AuCu3-type LuPd3 was studied in revPBE, where its lowest optical phonon at the zone centre (negative if imaginary) equals 95.98 cm⁻¹.
Within PET-OMat-S (machine-learned potential), TbCoAgB2 (I-4m2) is found to have a lowest optical phonon at the zone centre (negative if imaginary) of 110.2 cm⁻¹.
SnSiGe2 (Pmm2) (at 3 GPa) was studied in GFN1-xTB (tight binding), where its lowest optical phonon at the zone centre (negative if imaginary) equals 22.16 cm⁻¹.
trigonal AgCuCl2 (#156) (at 2 GPa) was studied in GFN1-xTB (tight binding), where its lowest optical phonon at the zone centre (negative if imaginary) equals 35.17 cm⁻¹.
orthorhombic ordered Si0.5Ge0.5 (#51) (-2.4% uniaxial strain along [001], other dimensions held) was studied in PET-MAD-S 1.6 (machine-learned potential), where its lowest optical phonon at the zone centre (negative if imaginary) equals 107.1 cm⁻¹.
cubic Sc4CN3 (#221) was studied in PET-OMat-S (machine-learned potential), where its lowest optical phonon at the zone centre (negative if imaginary) equals 235.2 cm⁻¹.
Within rVV10, cubic PbSrZrSnO6 (#216) is found to have a lowest optical phonon at the zone centre (negative if imaginary) of -166.5 cm⁻¹.
Within MACE-MPA-0+D3(BJ) (machine-learned potential), trigonal Cu2InAlO4 (#164) (+1.2% uniaxial strain along [1-100]) is found to have a lowest optical phonon at the zone centre (negative if imaginary) of 44.01 cm⁻¹.
HfPtGe2 (Pmn21) was studied in PET-OMAD-S (machine-learned potential), where its lowest optical phonon at the zone centre (negative if imaginary) equals 54.69 cm⁻¹.
Within PET-OMAD-S (machine-learned potential), tetragonal GeBiSbTe4 (#119) is found to have a lowest optical phonon at the zone centre (negative if imaginary) of -91.65 cm⁻¹.
Within CHGNet 0.3.0 (machine-learned potential), a sheet of Bi2Te3 is found to have a lowest optical phonon at the zone centre (negative if imaginary) of 11.20 cm⁻¹.
Within optB88-vdW, rhombohedral ordered InSe0.5S0.5 (#160) (+0.75% biaxial strain in the (0001) plane) is found to have a lowest optical phonon at the zone centre (negative if imaginary) of 41.41 cm⁻¹.